1. BiSbTe3 [P2/m, #10], iron-on-bismuth substitution, atomically ordered alloy: DD-RSH-CAM (remark: this charge state isn't settled) dNN(Fe–Te) at q = -1 2.89 Å, Fe displacement from the ideal lattice site, charge state -1 0.13 Å